DFT results

- amorphous SiO2 with 4.1 OH per nm², reaction O-H* + SiMe(OMe)3 → O-SiMe(OMe)2* + MeOH (first ligand exchange), 1.45 nm² cell: r2SCAN+rVV10 (remark: one patch of a glass that a learned potential made) slab HOMO energy vs. vacuum after reaction (any gas-phase product removed) -7.37 eV, vacuum-referenced LUMO level of the slab after the step and desorption of any gaseous product -1.63 eV, outward dipole moment change Δμ per cell after the reaction step, relative to the surface before it, excluding any gas-phase product 0.22 e Å